Computed values

Formula  Functional  Remark  Result
vacancy-ordered double perovskite Cs2ZrCl6(110) on top of tetragonal CuInSe2(110)  r²SCAN+rVV10  -  work of separation W_sep 0.133 J/m²; shortest interatomic distance across the interface 2.78 Å; dipole potential step across the interface -0.470 eV
La2SiO5(−101) covered by CuAu(101)  r²SCAN+rVV10  this method failed a lab check: a work of adhesion's change between two substrates  work of separation W_sep 0.850 J/m²; work of adhesion (limited to the metal's work of cohesion) 0.850 J/m²; equilibrium wetting angle θ_eq 113 °
rhombohedral Ga2O3(01-12) on top of monoclinic Ta2O5(100)  r²SCAN+rVV10  -  work of separation W_sep 3.00 J/m²; shortest interatomic distance across the interface 1.90 Å; dipole potential step across the interface -1.09 eV
face-centered cubic Au(111) on top of tetragonal Ba4As2O(001)  r²SCAN+rVV10  this method failed a lab check: work of separation  work of separation W_sep 1.33 J/m²
I4/mmm MoSi2(110) on Fm-3m Cu(111), fit 2  r²SCAN+rVV10  -  work of separation W_sep 3.33 J/m²; shortest interatomic distance across the interface 2.55 Å; Φ(MoSi2) − Φ(Cu) -0.807 eV
cubic Fe4N(111) on top of hexagonal Nb5N6(0001)  r²SCAN+rVV10  -  work of separation W_sep 3.08 J/m²; shortest interatomic distance across the interface 2.04 Å; Φ(Fe4N) − Φ(Nb5N6) 2.36 eV
B1 NdS(100) on top of cubic TiN(100)  r²SCAN+rVV10  -  work of separation W_sep 0.850 J/m²; shortest interatomic distance across the interface 2.77 Å; Φ(NdS) − Φ(TiN) -0.530 eV
orthorhombic TiP2S6(110) on top of scheelite ZrGeO4(001)  r²SCAN+rVV10  -  work of separation W_sep 0.341 J/m²; shortest interatomic distance across the interface 1.75 Å; dipole potential step across the interface 0.647 eV
body-centered cubic W(111) on top of β-BaO2H2(10-1)  r²SCAN+rVV10  this method failed a lab check: work of separation  work of separation W_sep 1.95 J/m²
orthorhombic perovskite BaTiO3(100) on top of α-CaF2(111), coincidence cell 3  r²SCAN+rVV10  -  work of separation W_sep 0.587 J/m²; shortest interatomic distance across the interface 2.02 Å; dipole potential step across the interface 0.670 eV
body-centered cubic Na(110) on top of tetragonal Mn2Au(001), coincidence cell 4  r²SCAN+rVV10  -  work of separation W_sep 1.64 J/m²; shortest interatomic distance across the interface 2.96 Å; Φ(Na) − Φ(Mn2Au) -1.72 eV
orthorhombic ZrSi(001) on top of 1T-PtTe2(0001)  r²SCAN+rVV10  -  work of separation W_sep 1.25 J/m²; shortest interatomic distance across the interface 2.80 Å; Φ(ZrSi) − Φ(PtTe2) -0.881 eV
C2/c NdNbO4(110) on P63mc ZnO(10-10)  r²SCAN+rVV10  -  work of separation W_sep 1.40 J/m²; shortest interatomic distance across the interface 1.96 Å; dipole potential step across the interface -1.68 eV
hexagonal ScB2(0001) on top of cubic SrN2O6(111)  r²SCAN+rVV10  this method failed a lab check: work of separation  work of separation W_sep 6.98 J/m²
Im-3m V(100) on Fm-3m MgO(100), fit 2  r²SCAN+rVV10  this method failed a lab check: work of separation  work of separation W_sep 0.988 J/m²
face-centered cubic Al(100) on top of 4H SiC(10-10)  r²SCAN+rVV10  this method failed a lab check: work of separation  work of separation W_sep 2.91 J/m²
CrB-type TaB(001) on top of face-centered cubic Au(111), coincidence cell 2  r²SCAN+rVV10  -  work of separation W_sep 3.05 J/m²; shortest interatomic distance across the interface 2.22 Å; Φ(TaB) − Φ(Au) -1.47 eV
bct In(001) on top of enargite-type Cu3PSe4(110)  r²SCAN+rVV10  this method failed a lab check: work of separation  work of separation W_sep 0.523 J/m²
bilayer Ta2MoS6  r²SCAN+rVV10  this method failed a lab check: work of separation  ideal work of separation 0.363 J/m²
hexagonal Ti(0001) on top of 1:2 ordered perovskite Ba3MgNb2O9(0001)  r²SCAN+rVV10  this method failed a lab check: work of separation  work of separation W_sep 1.79 J/m²
orthorhombic OsP2(101) on top of cubic Ge(110), coincidence cell 3  r²SCAN+rVV10  -  work of separation W_sep 2.24 J/m²; shortest interatomic distance across the interface 2.39 Å; dipole potential step across the interface 0.292 eV
I41/amd Sn(110) on Fm-3m LaS(100)  r²SCAN+rVV10  -  work of separation W_sep 1.24 J/m²; shortest interatomic distance across the interface 3.26 Å; Φ(Sn) − Φ(LaS) 2.53 eV
Ni(111) on KCl(001) (rock salt structure)  r²SCAN+rVV10  this method failed a lab check: a work of adhesion's change between two substrates  work of separation W_sep 0.430 J/m²; work of adhesion (limited to the metal's work of cohesion) 0.433 J/m²; equilibrium wetting angle θ_eq 146 °
cubic BP(110) on top of trigonal SrMg2As2(10-11)  r²SCAN+rVV10  -  work of separation W_sep 0.525 J/m²; shortest interatomic distance across the interface 2.63 Å; dipole potential step across the interface 1.18 eV